Simulation summary

Formula	Symmetry	Case	Theory	Workfunction [eV]
cubic Cl6NbRb2(111) surface	Fm-3m	film thickness 23.0 Å	r2SCAN	3.96
orthorhombic GeMo3Si5(010) surface	Imm2	film thickness 4.8 Å	HSE06	4.88